Calculated properties

formula, symmetry, case, functional, remark, result
the aqueous cleavage of the Si-Si bond of SiHF2-SiH3 (a cluster model of silicon) by HF, -, "3 further explicit waters, etchant at 1 mol/L, associative path", ωB97M-V/SMD//B3LYP-D4, this method missed its lab check, gas-phase electronic contribution to ΔG‡ at 25 °C 71.7 kJ/mol; implicit-solvent correction to the activation free energy at 25 °C -37.4 kJ/mol; ΔZPVE term in ΔG‡ (25 °C) -0.4 kJ/mol; thermal enthalpy contribution to the Gibbs free energy of activation at 25 °C 3.3 kJ/mol; entropic contribution (−TΔS‡) to the Gibbs free energy of activation at 25 °C 39.1 kJ/mol
gaseous Cu(C2H4), -, name: (ethylene)copper, PBE0-D3(BJ)//ωB97X-D3(BJ), not checked against measurements, vertical ionization potential 6.38 eV; ionization energy (adiabatic) 5.94 eV; VEA 0.40 eV; adiabatic electron affinity (anion is a weakly bound complex of fragments) 0.97 eV; VDE of the anion (dissociated into weakly bound fragments) 1.18 eV
"cleavage of the Si–O bond in Si(CH3)2(OH)-OSiH3, a molecular model of low-k organosilicate glass, by the OH⁻ ion in water", -, "associative pathway, 3 additional explicit waters, etchant concentration 1 mol/L", PBE0-D3(BJ)/SMD//B3LYP-D4, this method missed its lab check, complexation free energy at 25 °C (reactant complex minus separated reactants) -5.0 kJ/mol; Gibbs free energy of the first transition state (Si-O bond formation) relative to the separated reactants at 25 °C 64.5 kJ/mol; ΔG(separated reactants → intermediate adduct) at 25 °C 55.8 kJ/mol; G(TS2) − G(separated reactants) for the Si–O bond-breaking step at 25 °C 61.7 kJ/mol; G(product complex) − G(separated reactants) at 25 °C -5.4 kJ/mol
gas-phase dissociation YMe2(OH) → YMe(OH) + CH3, -, -, CCSD(T)//ωB97X-D3(BJ), not checked against measurements, 0 K bond dissociation energy 2.77 eV
α-quartz SiO2, P3221, "Ga_Si defect, charge +1, spin 1, about C1 symmetry, nucleus: O with 2 Si at 1.59 to 1.64 Å, 2.48 Å from the atom with the most spin", r2SCAN on HSE06 geometries, "HSE06, which gave the structure, may spread the hole too far; the sign means little, as η is near 1", nuclear quadrupole coupling constant of ¹⁷O -4.51 MHz
glassy InGaZnO4, -, "reaction Zn-O + H2O → Zn-OH + H-O of one molecule with one Zn-O bond, for the bond with the lowest-lying transition state identified", PBE0-D3(BJ) on r2SCAN+rVV10 geometries, "barely checked against measurements; a learned potential made the glass; probably about 0.2 eV too low, to judge by coupled cluster on molecules; the search is unsure in glasses with a metal; the molecule may have easier ways to react; the attacked bond doesn't fully break; includes the molecule's move from another atom, where it may react more easily", energy barrier relative to the most stable pre-reaction complex at the bond 0.28 eV
OH-terminated amorphous Al2O3 (7.2 OH nm⁻²), -, "reaction Mo(cht)(CO)3 → Mo(cht)(CO)2* + CO (Mo(cht)(CO)3 = tricarbonyl(cycloheptatriene)molybdenum) at a full inhibitor layer of bis(dimethylamino)dimethylsilane (bound by SiMe2(NMe2)2 + H* → SiC4H12N* + C2H7N; 1.8 per nm²), in-plane cell area 1.11 nm²", rev-vdW-DF2//r2SCAN+rVV10, "not checked against measurements; from a constrained structure, not a true saddle; one patch of a glass that a learned potential made; the constraint may raise the top; the slab has a lower form", "saddle-point energy relative to the isolated reactants 1.99 eV; energy barrier with respect to the adsorbed state 2.59 eV; shift of the transition-state energy by the inhibitor, inhibited less uninhibited surface, each at its best site 1.56 eV"
AlH2I(ads) on RuAl(100) with Al termination, -, -, detailed balance with unit sticking on RPBE//rev-vdW-DF2, the same calculation in rev-vdW-DF2 missed its lab check on binding energies, log10 of the rate constant for desorption in s⁻¹ at 200 °C -3.0; log10 of the rate constant for desorption in s⁻¹ at 300 °C 0.6; log10 of the rate constant for desorption in s⁻¹ at 400 °C 3.1